Task: estimate the MS-B86bl result for VMo(110) surface in P4/nmm, no. 129 (10.8 Å thick) (remark: doubtful: it includes the strain energy of another functional's geometry).
Answer: γ_surf 2.90 J m⁻²

Q: What does PET-OMAD-S (machine-learned potential) give for Bi substituting for Te (site 5 of 5) in MgHg4Te5 in Cm (1 in 15)?
A: The ΔE_sub is 1.25 eV.

Task: estimate the DD-RSH-CAM result for Sb_Ge in YAlGeO5 in Pbam, no. 55 (substitution level 1/4).
Answer: computed largest energy gap near the Fermi level 2.931 eV, computed ε(lowest unoccupied) − ε(highest occupied) 2.840 eV, net spin magnetisation per cell 1 μ_B and largest single-site spin moment (m_max) 0.139 μ_B

Q: What does HSE06 give for ordered AlSi0.5Ge0.5O3 in P31m, no. 157?
A: The Hill-averaged shear modulus GH is 86.73 GPa, the E_VRH is 219.5 GPa, the formation energy referenced to the P-31m phases of AlGeO3 and AlSiO3 is -11.49 meV per atom, the ν (Hill average) is 0.266, the longitudinal sound speed in the polycrystalline material is 8.547 km/s and the shear sound speed (polycrystalline) is 4.828 km/s.

Task: estimate the r2SCAN result for Al_Si (next to 3 Mo, 5 Si and 2 W) in ordered W0.75Mo0.25Ge0.5Si1.5 in C2/m, no. 12 (substitution level 1/18).
Answer: DOS near EF (about ±0.4 eV) 0.173 states/eV per atom

Q: What does PBEsol give for HfPd2Ag(110) surface in P4/mmm, no. 123 (12.0 Å thick)?
A: The E_vac − EF is 4.53 eV.

Q: What does r2SCAN give for BaPdSeS in P21/m, no. 11?
A: The heat of formation is -1.41 eV/atom.

Task: estimate the PET-OMat-S (machine-learned potential) result for Y3RuAu2(110) surface in P4/mmm, no. 123 (9.8 Å thick).
Answer: γ_surf 1.05 J m⁻²

Q: What does HSEsol give for the (100) surface of In2PAs in Pca21 (3.6 Å film)?
A: The ionization potential (IP) is 5.87 eV.

Task: estimate the PET-OMAD-S (machine-learned potential) result for Zn_In (site 2 of 5) in In5AlAs4Sb2 in P3m1, no. 156 (substitution level 1/15).
Answer: ΔE_sub 0.37 eV

Task: estimate the r2SCAN result for a sheet of Hf2Sn2PtSe10.
Answer: ionization potential (IP) 6.03 eV

Task: estimate the SG4 result for Sr2CuO2Br(11-20) surface in R-3m, no. 166 (6.0 Å thick) (remark: doubtful: it includes the strain energy of another functional's geometry).
Answer: γ_surf 0.64 J m⁻²

Q: What does rev-vdW-DF2 give for the (11-20) surface of CaPtP in P63/mmc (6.0 Å film) (remark: doubtful: it includes the strain energy of another functional's geometry)?
A: The γ_surf is 1.40 J m⁻².

Task: estimate the PET-OMAD-S (machine-learned potential) result for the (001) surface of YCu4As2 in P42/mnm (9.7 Å film).
Answer: γ_surf 1.16 J m⁻²

Task: estimate the r²SCAN+rVV10 result for Y2FeCo3Si4 in P-4m2, no. 115.
Answer: DOS near EF (about ±0.4 eV) 0.510 states/eV per atom

Q: What does PBEsol give for FePt4Ni4 in I4/mmm, no. 139?
A: The DOS near EF (about ±0.4 eV) is 1.067 states/eV per atom, the spin polarization around the Fermi energy is -26.29 % and the largest single-site spin moment (m_max) is 3.010 μ_B.

Task: estimate the HSE06 result for BaSr2Ca4 in P3m1.
Answer: DOS near EF (about ±0.2 eV) 0.968 states/eV per atom

Task: estimate the mBEEF result for Mn substituting for Cr (site 2 of 4) in Ta3WCr8 in P3m1 (1 in 24).
Answer: DOS near EF (about ±0.4 eV) 1.070 states/eV per atom

Task: estimate the PBEsol result for As substituting for Sb in Ca6NiSb2 in P-62m (1 in 12).
Answer: DOS near EF (about ±0.4 eV) 0.596 states/eV per atom

Q: What does PBEsol give for Nb3TiC2Ge2 in P3m1?
A: The DOS near EF (about ±0.2 eV) is 0.473 states/eV per atom, the Hill-averaged shear modulus GH is 90.64 GPa, the E_VRH is 235.3 GPa, the single-crystal elastic constant C11 is 271.8 GPa, the single-crystal elastic constant C12 is 140.0 GPa and the single-crystal elastic constant C13 is 161.8 GPa.

Task: estimate the HSE12 result for neutral V_As (8-fold site) in Ca2La4As3N2 in I4/mmm, no. 139 (33-atom supercell).
Answer: DOS near EF (about ±0.4 eV) 0.205 states/eV per atom

Q: What does LDA give for La6In2C in Fm-3m?
A: The DOS near EF (about ±0.4 eV) is 0.952 states/eV per atom.

Q: What does PBEsol give for the (101) surface of Ti3Mo2Zn in P4/mmm (12.0 Å film)?
A: The E_vac − EF is 3.52 eV.

Task: estimate the r2SCAN result for Mn_Ni in BaNi2Cu3 in Cmcm, no. 63 (substitution level 1/8).
Answer: DOS near EF (about ±0.4 eV) 0.569 states/eV per atom, spin polarization around the Fermi energy -23.95 %, net spin magnetisation per cell 6.301 μ_B and largest single-site spin moment (m_max) 3.934 μ_B

Task: estimate the r2SCAN result for H substituting for O (site 3 of 3) in In2Si2O7 in C2/m (1 in 28).
Answer: computed largest energy gap near the Fermi level 3.505 eV and computed ε(lowest unoccupied) − ε(highest occupied) 0.000 eV

Task: estimate the rVV10 result for Sb substituting for Se (site 1 of 3) in Nb2Mo2S5Se3 in P1 (1 in 6).
Answer: DOS near EF (about ±0.4 eV) 0.597 states/eV per atom

Q: What does LMBJ give for CaLi4AsP in P2/m, no. 10?
A: The direction-averaged hole mass mh (harmonic mean) is 0.464 m_e.

Q: What does HSE06 give for CsGeTaS5(010) surface in P-1, no. 2 (13.2 Å thick)?
A: The computed energy band gap is 2.09 eV.
As measured, bulk CsGeTaS5 (triclinic) has a band gap of 1.99 eV.

Q: What does PBEsol give for Ta2NbW5 in P2/m?
A: The DOS near EF (about ±0.4 eV) is 0.546 states/eV per atom, the Hill-averaged shear modulus GH is 111.0 GPa, the E_VRH is 293.6 GPa and the ν (Hill average) is 0.323.

Task: estimate the HSEsol result for Ti3W2Zn(110) surface in P4/mmm, no. 123 (4.5 Å thick).
Answer: computed energy band gap 0.00 eV

Q: What does HSE06 give for IrCo3Ni2 in P3m1, no. 156 (remark: doubtful: it includes the strain energy of another functional's geometry)?
A: The heat of formation is -0.03 eV/atom.

Q: What does LDA give for neutral V_Ga in MgZrGa2 in P4/mmm, no. 123 (32-atom supercell)?
A: The DOS near EF (about ±0.4 eV) is 0.329 states/eV per atom.